r²SCAN+rVV10 run on CuInP2Se6 (space group P-31c) finished: magnetization M = 0.00 μB/atom
r2SCAN run on CuAgCs2Cl5 (space group P4/mmm) finished: magnetization M = 0.00 μB/atom
r2SCAN run on t-SnBaF4 finished: magnetization M = 0.00 μB/atom
r2SCAN run on CoMnB (space group Ima2) finished: magnetization M = 1.36 μB/atom
r2SCAN run on PdCoLiF6 (space group Cmmm) (remark: the magnetic order is undecided) finished: magnetization M = 0.22 μB/atom
r²SCANh run on BaLiP (space group P6_3/mmc) finished: magnetization M = 0.00 μB/atom
r2SCAN run on CaHf2O2 (space group R-3m) finished: magnetization M = 0.00 μB/atom
PBE run on TiV2B (space group Cmcm) finished: magnetization M = 0.00 μB/atom
HSE06 run on TlSe-type InTlS2 finished: magnetization M = 0.00 μB/atom
r²SCAN+rVV10 run on zinc blende AgI finished: magnetization M = 0.00 μB/atom
HSE06 run on MgMoO6Se (space group P2_13) finished: magnetization M = 0.00 μB/atom
r²SCAN+rVV10 run on CrOF (space group P-3) finished: magnetization M = 0.00 μB/atom
r²SCAN+U run on HfNi2O4 (space group Fd-3m) finished: magnetization M = 0.57 μB/atom
r²SCAN+rVV10 run on PbCuTeO4 (space group Cc) finished: magnetization M = 0.00 μB/atom
r2SCAN run on PtAgK2O4 (space group Cmmm) finished: magnetization M = 0.00 μB/atom
r²SCAN+rVV10 run on FePS3 (space group P-1) finished: magnetization M = 0.00 μB/atom
r2SCAN run on alpha-TiNI (space group Pmmn) finished: magnetization M = 0.00 μB/atom
r2SCAN run on Al2Ni3Hf (space group P6_3/mmc) finished: magnetization M = 0.00 μB/atom
PBE run on Ir2LuB (space group P6_222) finished: magnetization M = 0.00 μB/atom
r²SCAN+U run on FeF3 (space group R32) finished: magnetization M = 0.25 μB/atom
r2SCAN run on SrAlSbTe4 (space group C2/m) finished: magnetization M = 0.00 μB/atom
r2SCAN run on TaCsS3 (space group P6_3mc) finished: magnetization M = 0.00 μB/atom
r²SCAN+U run on rutile-type FeF2 finished: magnetization M = 0.00 μB/atom; vs lab value: FeF2 (amorphous): saturation moment per atom 1.3 μB (film, approximate; saturated at high field, below 21 K, magnetization)
r²SCAN+rVV10 run on CuLu2Se3Br (space group P3m1) finished: magnetization M = 0.00 μB/atom